First-principles data

formula, symmetry, case, functional, remark, highest Γ-point phonon frequency [1/cm]
Ba2GeO4, I4/mmm, -, HISS, without LO-TO splitting, 572
In2Al3N5, "I-4m2, No. 119", in the In2Ga3N5 lattice, PET-OMat-S+D3(BJ) (machine-learned potential), without LO-TO splitting, 700